First-principles data

Q: What does GGA-PBEsol give for a Pb atom occupying a K lattice site in potassium gold manganese bromide (K2AuMnBr6) (P-1, no. 2) (1-in-6 replacement) (remark: doubtful: the result may have an error that comes from the set-up or the analysis)?
A: The average bond length at the dopant site (9 nearest neighbors) is 3.322 angstrom.

Task: estimate the r²SCAN result for Fe substituting for Cu (next to 3 In and 6 Y) in YCuIn (P31m) (1 in 9).
Answer: average bond length at the dopant site (9 nearest neighbors) 2.934 angstrom and relative variation of the volume per atom 0.286 %

Q: What does r²SCAN give for Cd substituting for Na in Na2LiRhH6 (P-3m1) (1 in 6) (remark: doubtful)?
A: The average bond length at the dopant site (9 nearest neighbors) is 2.459 angstrom.

Task: estimate the r²SCAN result for a Nb atom occupying a Ba lattice site in barium lanthanum ruthenium oxide (Ba2LaRuO6) (R-3, no. 148) (1-in-8 replacement) (remark: not the ground state).
Answer: average bond length at the dopant site (9 nearest neighbors) 2.479 angstrom and relative variation of the volume per atom -1.170 %

Q: What does r²SCAN give for Ge substituting for Bi in Bi2S3O12 (C2/c) (1 in 4) (remark: doubtful: the result may have an error that comes from the set-up or the analysis)?
A: The average bond length at the dopant site (9 nearest neighbors) is 2.548 angstrom.

Task: estimate the r²SCAN result for a Fe atom occupying an In lattice site (9-fold site) in lanthanum indium oxide (La5In3O) (Fmmm, no. 69) (1-in-12 replacement) (remark: doubtful: the result may have an error that comes from the set-up or the analysis).
Answer: average bond length at the dopant site (9 nearest neighbors) 3.149 angstrom

Q: What does GGA-PBEsol give for Si substituting for Ga (9-fold site) in Mg2Ga (P31c) (1 in 18)?
A: The average bond length at the dopant site (9 nearest neighbors) is 2.809 angstrom and the relative variation of the volume per atom is -0.215 %.

Q: What does r²SCAN give for a Cu atom occupying an Ag lattice site in Mg-Ag compound Mg13Ag2 (P-1, no. 2) (1-in-6 replacement)?
A: The average bond length at the dopant site (9 nearest neighbors) is 2.861 angstrom and the relative variation of the volume per atom is -0.617 %.

Task: estimate the r²SCAN result for Cd substituting for Au (9-fold site) in SrAu4Zn6 (P-6m2) (25% Cd).
Answer: average bond length at the dopant site (9 nearest neighbors) 2.708 angstrom and relative variation of the volume per atom 2.274 %

Task: estimate the r²SCAN result for a Sn atom occupying an As lattice site in sodium cadmium arsenide (NaCdAs) (Pnma, no. 62) (6.25% Sn substitution).
Answer: average bond length at the dopant site (9 nearest neighbors) 3.050 angstrom and relative variation of the volume per atom 1.025 %

Q: What does r²SCAN give for an Y atom occupying a Sr lattice site (9-fold site) in n = 3 Ruddlesden–Popper Ti3Sr4O10 (12.5% Y substitution) (remark: doubtful: the result may have an error that comes from the set-up or the analysis)?
A: The average bond length at the dopant site (9 nearest neighbors) is 2.578 angstrom.

Q: What does GGA-PBEsol give for Zn substituting for Cu in MgAgCu (P4/nmm) (1 in 8)?
A: The average bond length at the dopant site (9 nearest neighbors) is 2.645 angstrom and the relative variation of the volume per atom is 0.694 %.